Calculated properties

Crystal, Symmetry, Case, Method, Remark, Magnetic moment [μB/atom]
CrGeF6, P-1, with the lattice vectors of CuGeF6, r²SCAN, -, 0.50
NiCo5Ir2Ge4, Fmm2, -, PBEsol, -, 0.45
OsBaAsO6, P312, -, GAM, not the ground state, 0.32
BaRuPb2O6, R-3, on the lattice of CaRuPb2O6, OFR2, -, 0.14
α-CrSr2O4, I4/mmm, -, LDA, -, 0.26
Nb3Fe3Ni3In2Ga, Imm2, -, HSE06, doubtful: the cell isn't fully relaxed, 0.58
PtCoCaO6, P312, -, HSE06, -, 0.33
Fe2KIO6, R3, -, r²SCAN, -, 0.00
VZnF6, R-3m, -, r²SCAN, -, 0.12
NiPdAg3, P2/m, -, LDA, doubtful, 0.00
Ga5AlCo2Ti4, I4mm, -, HSE06, -, 0.23
Mg4Mn4SnSi2Ge, I4mm, -, PBEsol+SOC, -, 0.77